Simulation summary

* N3Nb2Ti (P-3m1): PET-OMat-S (machine-learned potential) volume per atom 10.6 Å³/atom
* ordered Ge0.5Si0.5O2 (P2_1): DFT (PBE) volume per atom 15.9 Å³/atom
* AlCs2GaS4 (C2), (001)-plane biaxial strain: -2.4%: PET-OMat-S (machine-learned potential) volume per atom 31.6 Å³/atom
* Pt2HgTe3 (P-3m1), -1% biaxial strain in the (0001) plane: DFT (PBEsol) volume per atom 24.0 Å³/atom